DFT results

r2SCAN meta-GGA gives RuRe<sub>2</sub>O<sub>6</sub> in Pbcn, orthorhombic a volume of 10.3 Å3/atom.

r2SCAN+U gives Fe<sub>23</sub>O<sub>32</sub> in P-4m2, tetragonal a volume of 11.0 Å3/atom.

r2SCAN meta-GGA predicts that YNiHfN<sub>3</sub> in C2/m, monoclinic has a volume of 12.3 Å3/atom.

r2SCAN+rVV10 gives Au<sub>2</sub>SbSe<sub>3</sub> in C2/m, monoclinic a volume of 25.1 Å3/atom.

r2SCAN meta-GGA predicts that La<sub>3</sub>ZrN<sub>4</sub> in P2/c, monoclinic has a volume of 16.6 Å3/atom.

r2SCAN meta-GGA predicts that Ag<sub>2</sub>InAlO<sub>4</sub> in P3, trigonal has a volume of 12.9 Å3/atom.

r2SCAN meta-GGA gives Nb<sub>4</sub>V<sub>3</sub>Mn<sub>11</sub> in P-3m1, trigonal a volume of 13.9 Å3/atom.

r2SCAN meta-GGA gives ScZrN in Cm, monoclinic a volume of 15.5 Å3/atom.

r2SCAN meta-GGA predicts that Ba2Ir2S5 in P2/c has a volume of 22.9 Å3/atom.

r2SCAN+rVV10 predicts that MoCoPd3P5 in P21 has a volume of 14.7 Å3/atom.

r2SCAN meta-GGA gives AgHg<sub>3</sub>Si<sub>2</sub>OF<sub>13</sub> in R3m, rhombohedral a volume of 12.3 Å3/atom.

r2SCAN+rVV10 gives Zr<sub>2</sub>SnO<sub>5</sub> in P-1, triclinic a volume of 13.5 Å3/atom.

r2SCAN+rVV10 gives Hf<sub>2</sub>TeO<sub>6</sub> in P2<sub>1</sub>/c, monoclinic a volume of 12.4 Å3/atom.

HSE06+D3 predicts that ErH2(BH4) in Pban has a volume of 8.2 Å3/atom.

r2SCAN meta-GGA predicts that NaTiVN<sub>3</sub> in Pc, monoclinic has a volume of 10.4 Å3/atom.

r2SCAN+rVV10 predicts that Cr<sub>9</sub>Te in P-3m1, trigonal has a volume of 15.1 Å3/atom.